Calculated properties

Zr2NaK3Te6 (C2/m, No. 12); r2SCAN+rVV10; gap slope with pressure: -79.1 meV/GPa; calculated gap slope with log volume: 2.30 eV; calculated least direct gap slope with log volume: 0.32 eV; hydrostatic bulk modulus: 29.1 GPa